Calculated properties

According to PET-OMat-S (machine-learned potential), Co8NbTa3 (space group P3m1, No. 156) (remark: without LO-TO splitting) has an ω_max(Γ) of 357 cm^-1.
According to MACE-MPA-0+D3(BJ) (machine-learned potential), 1T-tin diselenide (shear strain of +4.5% between the [1-100] and [11-20] directions) (remark: without LO-TO splitting) has an ω_max(Γ) of 214 cm^-1.
At the PET-OMat-S (machine-learned potential) level, KCuH3 (space group Pm-3m) (on the lattice of KCrH3) (remark: without LO-TO splitting) shows an ω_max(Γ) of 875 cm^-1.
At the RPBE level, CdPbSeTe (space group R3m, No. 160) (8 GPa) (remark: without LO-TO splitting) shows an ω_max(Γ) of 147 cm^-1.